Computed values

RPBE on r2SCAN geometries run on Os (space group P63/mmc), Cr migration by the vacancy mechanism, on Os's site, paired with a vacancy of Os finished: magnetic moment of the chromium atom in the minimum-energy configuration = 0 μ_B
RPBE on r2SCAN geometries run on TiAl3 (titanium trialuminide) (space group I4/mmm, tetragonal), Cr_Al center, most favorable crystallographically distinct site finished: local magnetic moment on Cr = 2.67 μ_B
r2SCAN run on Pt (platinum) (space group Fm-3m, cubic), Pt-site Cr at the energy barrier top for 1/6[11-2] shear on (111) (remark: this method probably overstates the magnetism) finished: magnetic moment of Cr at the site nearest the fault plane = 3.03 μ_B, local magnetic moment on Cr in the bulk-like region away from the fault = 2.95 μ_B
PBEsol on r2SCAN geometries run on NiSi (nickel monosilicide) (space group Pnma, orthorhombic), Cr_Ni center finished: local magnetic moment on Cr = 0.49 μ_B